Simulation summary

At the GGA-PBE level, rhombohedral ordered Sn$_{0.5}$Ge$_{0.5}$N (R$\bar{3}$m, no. 166) shows a volume of 13 Å³/atom.
According to GGA-PBEsol, orthorhombic IrRhO$_{4}$ (Cmmm, no. 65) has a volume of 10 Å³/atom.